{"compound": "the gas-phase reaction HfCl3(NEt2) → HfHCl3 + EtN=CHMe", "method": "PBE0-D3(BJ)", "remark": "not checked against measurements; the saddle lies below the separated products", "ΔH^‡(298 K), single step [kJ/mol]": 169.8, "single-step entropy of the transition state relative to the reactants at 298 K and 1 bar [J/(mol K)]": -14}
{"compound": "the gas-phase reaction HfCpCl3 + cyclo[CH2SiH2CH2SiH2] → Hf(CH2SiH2CH2SiH2(cyclo[CHCHCHCHCH]))Cl3", "system": "second reactant: a molecular model of a carbosilane ring of two Si; surface modeled: a low-k organosilicate", "method": "PBE0-D3(BJ)//ωB97X-D3(BJ)", "remark": "not checked against measurements; another of the model's groups binds in the highest saddle, which may lie too low", "ΔH‡ (298 K, singlet path, vs. separated reactants) [kJ/mol]": 193.1}
{"compound": "gas-phase protolysis Ir(acac)(CO)2 + HN(CH3)2 → Ir(N(CH3)2)(CO)2 + Hacac", "system": "Hacac: acetylacetone (enol), acac: acetylacetonate", "method": "r2SCAN-D4//ωB97X-D3(BJ)", "remark": "the same calculation in ωB97M-V missed its lab check on activation energies; the saddle lies below the separated products; a lower saddle may exist", "ΔH‡ (298 K, singlet path, vs. separated reactants) [kJ/mol]": 79.1}
{"compound": "gas-phase reaction HfI4 + Si(NH2)(OSiH3)3 → Hf(NH2)I3 + SiI(OSiH3)3", "system": "second reactant: a molecular model of an amino group on oxide; surface modeled: silicon oxynitride", "method": "r2SCAN-D4//ωB97X-D3(BJ)", "remark": "not checked against measurements; the saddle lies below the separated products; another of the model's groups binds in the highest saddle, which may lie too low", "ΔH‡ (298 K, singlet path, vs. separated reactants) [kJ/mol]": 34.5}
{"compound": "gas-phase reaction Pd(dmap)2 + H2O → Pd(OH)(dmap) + Hdmap", "system": "dmap: 1-dimethylamino-2-propoxo", "method": "ωB97M-V//PBE0-D3(BJ)", "remark": "not checked against measurements; the saddle lies below the separated products; the barrier from the reactants' complex may be much higher", "ΔH^‡ at 298 K for one step, referenced to isolated reactants [kJ/mol]": 53.1, "apparent Gibbs free energy barrier of the single step at 298 K and 1 bar, relative to infinitely separated reactants [kJ/mol]": 98, "apparent Gibbs free energy barrier of the single step at 500 K and 1 bar, relative to infinitely separated reactants [kJ/mol]": 129, "apparent Gibbs free energy barrier of the single step at 700 K and 1 bar, relative to infinitely separated reactants [kJ/mol]": 160}
{"compound": "gas-phase proton-transfer reaction WOF4 + N2H4 → WO(NH2NH)F3 + HF", "method": "r2SCAN-D4//ωB97X-D3(BJ)", "remark": "the same calculation in ωB97M-V missed its lab check on activation energies; the saddle lies below the separated products", "ΔH‡ (298 K, singlet path, vs. separated reactants) [kJ/mol]": -7.6}
{"compound": "gas-phase reaction Se(NEt2)2 → SeH(NEt2) + EtN=CHMe", "method": "ωB97M(2)//PBE0-D3(BJ)", "remark": "not checked against measurements", "ΔH^‡(298 K), single step [kJ/mol]": 207.8}
{"compound": "the gas-phase oxygen transfer Ru(C2H5)Cp(CO) + N2O → RuO(C2H5)Cp(CO) + N2", "method": "PBE0-D3(BJ)//ωB97X-D3(BJ)", "remark": "the same calculation in ωB97M-V missed its lab check on activation energies", "ΔH‡ (298 K, singlet path, vs. separated reactants) [kJ/mol]": 128.8}
{"compound": "gas-phase ligand exchange Ru(CH3)Cp(CO)2 + BH3 → RuHCp(CO)2 + BH2CH3", "method": "r2SCAN-D4//ωB97X-D3(BJ)", "remark": "not checked against measurements", "ΔH‡ (298 K, singlet path, vs. separated reactants) [kJ/mol]": 73.5}
{"compound": "gas-phase reaction Mo(O)Et4 → Mo(O)HEt3 + C2H4", "method": "ωB97M-V", "remark": "not checked against measurements", "ΔH^‡(298 K), single step [kJ/mol]": 94.1, "Gibbs free energy of activation at 298 K and 1 bar (one step) [kJ/mol]": 98, "Gibbs free energy of activation at 500 K and 1 bar (one step) [kJ/mol]": 101, "Gibbs free energy of activation at 700 K and 1 bar (one step) [kJ/mol]": 104, "single-step entropy of the transition state relative to the reactants at 298 K and 1 bar [J/(mol K)]": -13}
{"compound": "gas-phase oxidative addition Rh(acac)(cod) + NH3 → RhH(acac)(NH2)(cod)", "system": "acac: acetylacetonate, cod: 1,5-cyclooctadiene", "method": "r2SCAN-D4//ωB97X-D3(BJ)", "remark": "the same calculation in ωB97M-V missed its lab check on activation energies", "ΔH‡ (298 K, singlet path, vs. separated reactants) [kJ/mol]": 138.6}
{"compound": "gas-phase reaction SnH3(NEtMe) → SnH4 + MeN=CHMe", "method": "ωB97M(2)//PBE0-D3(BJ)", "remark": "not checked against measurements", "ΔH^‡(298 K), single step [kJ/mol]": 254.9}
{"compound": "the gas-phase reaction (CH3)3CNH2 → CH3C(CH2)CH3 + NH3", "method": "ωB97M(2)//PBE0-D3(BJ)", "remark": "the same calculation in ωB97M-V missed its lab check on main-group barriers", "ΔH‡_298 (single step) [kJ/mol]": 291.2}
{"compound": "gas-phase reaction GaMe3 + NH3 → GaMe2(NH2) + CH4", "method": "r2SCAN-D4//PBE0-D3(BJ)", "remark": "not checked against measurements; the barrier from the reactants' complex may be much higher", "ΔH^‡ at 298 K for one step, referenced to isolated reactants [kJ/mol]": 51.6}
{"compound": "the gas-phase reaction WF6 + Si(CH3)(OSiH3)3 → W(CH3)F5 + SiF(OSiH3)3", "system": "second reactant: a molecular model of a methyl; surface modeled: a low-k organosilicate", "method": "PBE0-D3(BJ)//ωB97X-D3(BJ)", "remark": "not checked against measurements", "ΔH‡ (298 K, singlet path, vs. separated reactants) [kJ/mol]": 216.4}
{"compound": "gas-phase reaction Al(CH3)3 + SiH(NH2)3 → AlH(CH3)2 + Si(CH3)(NH2)3", "system": "second reactant: a molecular model of a hydride on nitride; surface modeled: silicon nitride", "method": "ωB97M-V//ωB97X-D3(BJ)", "remark": "not checked against measurements; another of the model's groups binds in the highest saddle, which may lie too low", "ΔH‡ (298 K, singlet path, vs. separated reactants) [kJ/mol]": 36.1}
{"compound": "gas-phase reaction BiH2(NiPr2) → BiH2(NHiPr) + propene", "method": "PBE0-D3(BJ)", "remark": "not checked against measurements", "ΔH^‡(298 K), single step [kJ/mol]": 241.0, "single-step entropy of the transition state relative to the reactants at 298 K and 1 bar [J/(mol K)]": 9}
{"compound": "vapor-phase conversion of BBr3 and SiCl3 into BBr2 and SiBrCl3 by an abstraction mechanism", "method": "CCSD(T)//ωB97X-D3(BJ)", "remark": "the same calculation in ωB97M-V missed its lab check on activation energies; its basis overbinds saddles with such heavy atoms, so the barrier is probably too low", "ΔH‡(298 K) relative to separated reactants on the doublet surface [kJ/mol]": 45.6}
{"compound": "gas-phase reaction Zn(OEt)2 + H2S → Zn(OEt)(SH) + EtOH", "method": "CCSD(T)//PBE0-D3(BJ)", "remark": "not checked against measurements; the reactants first form a complex; the barrier from the reactants' complex may be much higher", "ΔH^‡ at 298 K for one step, referenced to isolated reactants [kJ/mol]": -18.4}
{"compound": "the gas-phase reaction Ga(NEtMe) → GaH + MeN=CHMe", "method": "r2SCAN-D4//PBE0-D3(BJ)", "remark": "not checked against measurements; the saddle lies below the separated products", "ΔH^‡(298 K), single step [kJ/mol]": 120.9}
{"compound": "formation of Ti(N(CH3)2)F3 and SiH3F from TiF4 and SiH3N(CH3)2 by gas-phase ligand exchange", "method": "CCSD(T)//ωB97X-D3(BJ)", "remark": "not checked against measurements; its basis overbinds saddles with such heavy atoms, so the barrier is probably too low", "ΔH‡ (298 K, singlet path, vs. separated reactants) [kJ/mol]": -12.0}
{"compound": "the gas-phase reaction InMe2(OtBu) → InMe2(OH) + Me2C=CH2", "method": "ωB97M(2)//PBE0-D3(BJ)", "remark": "not checked against measurements", "ΔH^‡(298 K), single step [kJ/mol]": 250.8}
{"compound": "gas-phase abstraction Pt(CH3)2(cod) + CH3 → Pt(CH2)(CH3)(cod) + CH4", "system": "cod: 1,5-cyclooctadiene", "method": "r2SCAN-D4//ωB97X-D3(BJ)", "remark": "the same calculation in ωB97M-V missed its lab check on activation energies", "ΔH‡(298 K) relative to separated reactants on the doublet surface [kJ/mol]": 26.7}
{"compound": "gas-phase reaction Al(CH3CH(CH3)O)Cl2 → AlHCl2 + CH3C(CH3)O", "method": "optB88-vdW//PBE0-D3(BJ)", "remark": "the same calculation in ωB97M-V missed its lab check on main-group barriers; the saddle lies below the separated products", "ΔH‡_298 (single step) [kJ/mol]": 102.9}